- 2H-YCuO2 [P63/mmc], (11-20) surface, 8.8 Å film: HISS (remark: doubtful: it includes the strain energy of another functional's geometry) surface energy γ 1.14 J m⁻²
- LiSn3BiTe5 [R3m], (11-20) surface, 4.4 Å film: PET-OMAD-S (machine-learned potential) surface energy γ 0.24 J m⁻²
- Pd2Si [P4/nmm], (100) surface, 5.6 Å film: TM (remark: doubtful: it includes the strain energy of another functional's geometry) surface energy γ 1.74 J m⁻²
- FeZn2 [I41/amd], (001) surface, 10.9 Å film: DFT (r2SCAN) surface energy γ 1.91 J m⁻²
- TiPt [Pnma], (010) surface, 8.9 Å film: rMS-RPBEl (remark: doubtful: it includes the strain energy of another functional's geometry) surface energy γ 2.15 J m⁻²
- tetragonal InTa4(001) [I4/m, tetragonal], slab thickness = 5.2 Å: PET-MAD-S 1.6 (machine-learned potential) surface energy γ 2.57 J m⁻²
- tetragonal In3MgSr(100) [I-4m2, tetragonal], slab thickness = 7.0 Å: SCAN+rVV10 (remark: doubtful: it includes the strain energy of another functional's geometry) surface energy γ 0.89 J m⁻²
- Cu3BiSe4 [Pmn21], (110) surface, 10.4 Å film: DFT (LDA) (remark: doubtful: it includes the strain energy of another functional's geometry) surface energy γ 0.42 J m⁻²
- tetragonal Al3Ni2Nb(110) [P4/mmm, tetragonal], slab thickness = 4.0 Å: hybrid DFT (HSE06) (remark: doubtful: it includes the strain energy of another functional's geometry) surface energy γ 1.85 J m⁻²
- cubic AuPdLaCa(110) [F-43m, cubic], slab thickness = 5.1 Å: HSEsol+SOC (remark: doubtful: it includes the strain energy of another functional's geometry) surface energy γ 0.75 J m⁻²
- Sc2Co3Ga [P63/mmc], (10-10) surface, 4.3 Å film: PET-OMat-S (machine-learned potential) surface energy γ 1.69 J m⁻²
- InGaAl3As5 [Cm], (010) surface, 8.1 Å film: DFT (r2SCAN) surface energy γ 0.74 J m⁻²
- rhombohedral Al4Ni2RhIr(11-20) [R-3m, rhombohedral], slab thickness = 8.3 Å: MACE-MPA-0 (machine-learned potential) surface energy γ 1.50 J m⁻²
- tetragonal AlAg6(001) [I4/mmm, tetragonal], slab thickness = 13.5 Å: EAM (force field) surface energy γ 0.98 J m⁻²
- trigonal CuNiCo2(11-20) [P3m1, trigonal], slab thickness = 7.4 Å: vdW-DF-C09 (remark: doubtful: it includes the strain energy of another functional's geometry) surface energy γ 3.21 J m⁻²
- monoclinic Au4HfSc(010) [C2/m, monoclinic], slab thickness = 5.3 Å: HSE12s (remark: doubtful: it includes the strain energy of another functional's geometry) surface energy γ 1.91 J m⁻²
- orthorhombic CoFe5Hf6(001) [Immm, orthorhombic], slab thickness = 19.8 Å: DFT (r2SCAN) (remark: doubtful) surface energy γ 2.20 J m⁻²
- MoIr2 [I41/amd], (001) surface, 5.8 Å film: DFT (r2SCAN) surface energy γ 3.64 J m⁻²
- MoPd2Si3 [Pmc21], (010) surface, 18.3 Å film: DFT-PBEsol surface energy γ 2.77 J m⁻²
- Hg3Zn2Se2Te3 [Cm], (010) surface, 4.3 Å film: PBEsol+D3(BJ) (remark: doubtful: it includes the strain energy of another functional's geometry) surface energy γ 0.45 J m⁻²
- Ta5Cu4Ge4 [I4/m], (101) surface, 3.4 Å film: r²SCAN+SOC (remark: doubtful: it includes the strain energy of another functional's geometry) surface energy γ 2.26 J m⁻²
- Li4SrBi2 [R-3m], (10-10) surface, 6.9 Å film: DFT-PBEsol surface energy γ 0.76 J m⁻²
- InAlN2 [Pna21], (010) surface, 6.6 Å film: PET-OMAD-S (machine-learned potential) surface energy γ 1.82 J m⁻²
- tetragonal Bi4SnSc5(100) [I4/m, tetragonal], slab thickness = 9.4 Å: r²SCAN+D3(BJ)+SOC (remark: doubtful: it includes the strain energy of another functional's geometry) surface energy γ 1.02 J m⁻²